Calculated properties

ordered In0.75Ga0.25As (Pmm2) was studied in r2SCAN, where its frequency of the highest optical mode at Γ in the computed cell equals 244.7 1/cm. ordered Sn0.75Ge0.25O2 (Immm) was studied in PBEsol, where its frequency of the highest optical mode at Γ in the computed cell equals 768.5 1/cm and its E_mix (ref. GeO2 and SnO2, both P42/mnm) equals 31.18 meV/atom. Within HSE06+D3, As1 P1 S6 Ti1 (R3) is found to have a frequency of the highest optical mode at Γ in the computed cell of 571.3 1/cm and an E_mix (ref. TiP2S6 and TiAs2S6, both R3) of 5.508 meV/atom. ordered NiSn0.5Ge1.5 (Pn-3m) was studied in HSE06, where its frequency of the highest optical mode at Γ in the computed cell equals 256.4 1/cm and its E_mix (ref. NiSn2 and NiGe2, both Fm-3m) equals 42.73 meV/atom. Within r2SCAN, Ir1 Rb1 S2 (R3m) is found to have a frequency of the highest optical mode at Γ in the computed cell of 363.1 1/cm. Cs1 La1 Te3 Zn1 (Cmcm) was studied in PBEsol, where its frequency of the highest optical mode at Γ in the computed cell equals 181.5 1/cm. Within PET-OMat-S (machine-learned potential), Hf7ZrAl4 (Cm) is found to have a frequency of the highest optical mode at Γ in the computed cell of 298.9 1/cm and an E_mix (ref. Zr2Al and Hf2Al, both P-62m) of 3.095 meV/atom. SrSbH (P21/m) was studied in r2SCAN, where its frequency of the highest optical mode at Γ in the computed cell equals 1713 1/cm. Within r2SCAN, Cd1 Cs1 F6 Rb1 Zn1 (F-43m) is found to have a frequency of the highest optical mode at Γ in the computed cell of 477.9 1/cm and an E_mix (ref. Rb2CdZnF6 and Cs2CdZnF6, both Fm-3m) of 2.895 meV/atom. Within r2SCAN, B2 Ba1 S5 Sr1 (P1) is found to have a frequency of the highest optical mode at Γ in the computed cell of 923.7 1/cm and an E_mix (ref. Sr2B2S5 and Ba2B2S5, both P1) of 17.22 meV/atom. Br1 Cl4 Cs2 O1 Ta1 (I4mm) was studied in MACE-MPA-0 (machine-learned potential), where its frequency of the highest optical mode at Γ in the computed cell equals 901.0 1/cm and its E_mix (ref. Cs2TaOCl5 and Cs2TaOBr5, both I4mm) equals -0.808 meV/atom. Cd3 Pb1 Se4 Sn2 Te2 (C2) was studied in r2SCAN, where its frequency of the highest optical mode at Γ in the computed cell equals 149.5 1/cm.